Li₄Tb₃BiSe₈ [#166]; DFT-r2SCAN; E(VB) − E(VB−1) 0.13 eV
ordered Mg₀.₅Hg₀.₅S [#160]; DFT-r2SCAN; E(VB) − E(VB−1) 0.00 eV
CeOF₂ [#123]; DFT-r2SCAN; E(VB) − E(VB−1) 0.95 eV
Li₂Mo₄O₁₃ [#2]; DFT-r2SCAN; E(VB) − E(VB−1) 0.05 eV
Na2C2 [I41/acd]; DFT-r2SCAN; E(VB) − E(VB−1) 0.07 eV
KSnVO5 [C2/c]; DFT-r2SCAN; E(VB) − E(VB−1) 0.23 eV
RbC₄O₂N₂H₃S [#12]; DFT-r2SCAN; E(VB) − E(VB−1) 0.41 eV
Rb₃Dy₂ErO₆ [#12]; DFT-r2SCAN; E(VB) − E(VB−1) 0.00 eV
RaZr(PO₄)₂ [#12]; DFT-r2SCAN; E(VB) − E(VB−1) 0.00 eV
C₁₈H₁₈N₄O₄ [#2]; r²SCAN+rVV10; E(VB) − E(VB−1) 0.14 eV
K₂PmTbSe₄ [#10]; r²SCAN+rVV10; E(VB) − E(VB−1) 0.00 eV
Cs2KAlSb2 [Ibam]; r²SCAN+rVV10; E(VB) − E(VB−1) 0.12 eV
C18H12F4I2N2 [P-1]; r²SCAN+rVV10; E(VB) − E(VB−1) 0.36 eV
BaEr₂Si₃O₁₀ [#11]; DFT-r2SCAN; E(VB) − E(VB−1) 0.00 eV
C₁₄H₁₀O₁₀ [#2]; r²SCAN+rVV10; E(VB) − E(VB−1) 0.41 eV
RbZn(HSeO₃)₂Cl [#13]; DFT-r2SCAN; E(VB) − E(VB−1) 0.00 eV
ordered BeBr₁.₅Cl₀.₅ [#8]; r²SCAN+rVV10; E(VB) − E(VB−1) 0.34 eV
Pb₃Te₂At₂ [#12]; r²SCAN+rVV10; E(VB) − E(VB−1) 0.41 eV
Na₃Ca₃AlSb₄ [#186]; r²SCAN+rVV10; E(VB) − E(VB−1) 0.36 eV
C₁₆H₁₆ClNO₃S [#4]; r²SCAN+rVV10; E(VB) − E(VB−1) 0.00 eV
CaPtO₃ [#182]; DFT-r2SCAN; E(VB) − E(VB−1) 0.00 eV
AgBiZnF₆ [#163]; DFT-r2SCAN; E(VB) − E(VB−1) 0.00 eV
Li₃ErSc₂Se₆ [#12]; DFT-r2SCAN; E(VB) − E(VB−1) 0.00 eV
Ba₄As₂S [#227]; r²SCAN+rVV10; E(VB) − E(VB−1) 0.00 eV